Calculated properties

* In₃ZnSbTe₄ (#1), keeping the ZnIn₃AsTe₄ lattice: HSE06 calculated E_gap 1.6 eV